{"compound": "HfPtZn2", "space_group": "F-43m", "method": "DFT (r2SCAN)", "remark": "without LO-TO splitting", "highest phonon wavenumber at q = 0 (without LO–TO splitting) [cm⁻¹]": 176}
{"compound": "AgCuCdSnSeS3", "space_group": "P1", "system": "-1.5% biaxial strain in the (010) plane", "method": "DFT (PBEsol)", "remark": "without LO-TO splitting", "highest phonon wavenumber at q = 0 (without LO–TO splitting) [cm⁻¹]": 316}
{"compound": "rhombohedral BaIr2Pd", "space_group": "R3m, rhombohedral", "method": "MACE-MPA-0 (machine-learned potential)", "remark": "without LO-TO splitting", "highest phonon wavenumber at q = 0 (without LO–TO splitting) [cm⁻¹]": 126}
{"compound": "hexagonal Mo2Zn2C", "space_group": "P63/mmc, hexagonal", "method": "PET-OMAD-S (machine-learned potential)", "remark": "without LO-TO splitting", "highest phonon wavenumber at q = 0 (without LO–TO splitting) [cm⁻¹]": 679}
{"compound": "chalcopyrite silver aluminium selenide", "system": "at 1.5 gigapascals", "method": "DFT (PBEsol)", "remark": "without LO-TO splitting", "highest phonon wavenumber at q = 0 (without LO–TO splitting) [cm⁻¹]": 362}
{"compound": "tetragonal Ga4P2BiSb", "space_group": "P-4m2, tetragonal", "method": "DFT (PBEsol)", "remark": "without LO-TO splitting", "highest phonon wavenumber at q = 0 (without LO–TO splitting) [cm⁻¹]": 329}
{"compound": "tetragonal MgCu2In", "space_group": "P4/mmm, tetragonal", "method": "DFT (PBEsol)", "remark": "without LO-TO splitting", "highest phonon wavenumber at q = 0 (without LO–TO splitting) [cm⁻¹]": 265}
{"compound": "orthorhombic ordered In0.75Al0.25P0.75Sb0.25", "space_group": "Pmm2, orthorhombic", "system": "ε_biax = +2% in the (100) plane", "method": "hybrid DFT (HSE06)", "remark": "without LO-TO splitting", "highest phonon wavenumber at q = 0 (without LO–TO splitting) [cm⁻¹]": 368}
{"compound": "WC-type niobium mononitride", "space_group": "P-6m2, hexagonal", "system": "-3% axial strain in the [11-20] direction", "method": "DFT (r2SCAN)", "remark": "without LO-TO splitting", "highest phonon wavenumber at q = 0 (without LO–TO splitting) [cm⁻¹]": 547}
{"compound": "tetragonal Mg3Ag2In", "space_group": "P4/mmm, tetragonal", "method": "MACE-MPA-0 (machine-learned potential)", "remark": "without LO-TO splitting", "highest phonon wavenumber at q = 0 (without LO–TO splitting) [cm⁻¹]": 220}
{"compound": "YNbO4", "space_group": "P2/c", "method": "CHGNet 0.3.0 (machine-learned potential)", "remark": "without LO-TO splitting", "highest phonon wavenumber at q = 0 (without LO–TO splitting) [cm⁻¹]": 739, "experimental value": "YNbO4 (M fergusonite (monoclinic), C2/c): highest zone-centre phonon 832 cm⁻¹ (Raman-active modes only, Raman spectroscopy)"}
{"compound": "cubic Mo3Pb", "space_group": "Pm-3n, cubic", "method": "DFT (r2SCAN)", "remark": "without LO-TO splitting", "highest phonon wavenumber at q = 0 (without LO–TO splitting) [cm⁻¹]": 213}